{"formula": "amorphous InGaZnO₄ with a surface OH density of 6.9 nm⁻²", "case": "surface Zn atom (bonded to 4 O; 2.6 Å below the adsorbate-free surface's top heavy atom) beside intact adsorbed pyridine, adsorption density 0.86 nm⁻²", "xc": "r2SCAN ΔSCF on r2SCAN+rVV10 geometries", "remark": "its lab check passed, but had no case like this; one small patch, and a learned potential made the glass; the surface is metastable, as it has a lower form; its calibration, in a metal, may not carry over; a bond of the surface opens", "Zn 2p3/2 core-level binding energy (CLBE, from the surface's pre-adsorption vacuum level, aligned to one measured peak) [eV]": 1025.74}
{"formula": "bare wurtzite ZnO(10-10)", "case": "surface Zn atom (bonded to 3 O, and to O of the adsorbate; 0.1 Å below the adsorbate-free surface's top heavy atom) beside the adsorbed product of the step MoO2Cl2 → MoO2Cl* + Cl*, coverage 0.75 per nm²", "xc": "HSE06 ΔSCF on r2SCAN+rVV10 geometries", "remark": "its lab check passed, but had no case like this; its calibration, in a metal, may not carry over; the product may have lower forms", "Zn 2p3/2 core-level binding energy (CLBE, from the surface's pre-adsorption vacuum level, aligned to one measured peak) [eV]": 1026.37}